Simulation summary

MnFe2Te3 (P21/m) was studied in r²SCAN+rVV10, where its absolute local spin moment on Mn including SOC equals 3.95 Bohr magnetons.
the barium lead nickel fluoride BaPbNiF<sub>6</sub> (P3, trigonal) was studied in r²SCAN+U, where its absolute local spin moment on Ni including SOC equals 1.74 Bohr magnetons and its net spin moment μ<sub>S</sub> from a spin-orbit calculation equals 2.00 μB per formula unit.
the francium rhodium oxide Fr<sub>2</sub>RhO<sub>3</sub> (Cmcm, orthorhombic) was studied in r²SCAN+rVV10, where its absolute local spin moment on Rh including SOC equals 0.42 Bohr magnetons.
Within r²SCAN+rVV10, the palladium vanadium telluride PdV<sub>2</sub>Te<sub>6</sub> (C2/m, monoclinic) is found to have an absolute local spin moment on V including SOC of 0.74 Bohr magnetons.